Computed values

DFT (r2SCAN) gives CaSc2O4 (calcium scandium oxide) (Fd-3m, No. 227) a hole mass (harmonic mean over directions) of 1.573 m_e.

DFT (r2SCAN) gives Sr4SbBr5 (C2/m) a lattice constant a of 19.62 Å, a lattice constant b of 4.649 Å, a lattice constant c of 8.943 Å, a density of 3.742 g/cm³, a mean distance to the nearest neighbour of 3.126 Å and a β of the conventional cell of 108.5 °.

DFT (PBEsol) predicts that Rb2CdF2I2 (I4/mmm) has an electron effective mass of 0.37 m_e.

HISS gives zinc-blende mercury(II) telluride (at 2 GPa) a theoretical smallest direct gap of 0.374 eV. Measurements on HgTe (zincblende, F-43m) at ambient pressure find a band gap of 0.0 eV (298 K, zero-gap, direct).

DFT (r2SCAN) predicts that V4SnN2Se (P-6m2) (remark: doubtful) has a formation energy of -0.83 eV/atom.

Tersoff (force field) predicts that GaN (gallium mononitride) (+1.2% uniaxial strain along [1-100]) has an energy relative to the unstrained cell of 1.343 meV/atom and a uniaxial stress, positive in tension of 3.163 GPa.

DFT (LDA) predicts that ordered MgSe0.25Te0.75 (I-42m, No. 121) has a volume of 30.3 Å³/atom.

TPSSh gives RbTlS2 (P-6m2, No. 187) a volume of 33.3 Å³/atom.

MACE-MPA-0 (machine-learned potential) predicts that MoGaSb (I4mm, No. 107) has a volume of 17.5 Å³/atom.

DFT (r2SCAN) gives PbSn3Te3Se (Amm2, No. 38) (remark: doubtful: the cell and its end members may not have kept one structure) an energy of mixing from PbSn3Te4 and PbSn3Se4 in the Cmmm structure of 4.049 meV/atom.

evGW0@PBEsol gives Ge2ClF5 (I4mm, No. 107) a theoretical smallest direct gap of 6.544 eV.

DFT (r2SCAN) predicts that Mg2LaCu2 (I4/mmm, No. 139) has a density of 4.958 g/cm³, a mean distance to the nearest neighbour of 2.735 Å, a lattice constant a of 4.148 Å, a lattice constant c of 12.25 Å and a mean distance from the Cu site to its 5 nearest neighbours of 2.704 Å.